{"formula": "Ta", "sg": "Im-3m", "case": "Cr substituting for Ta, 1 in 32", "xc": "DFT (r2SCAN)", "substitutional energy [eV]": 0.60}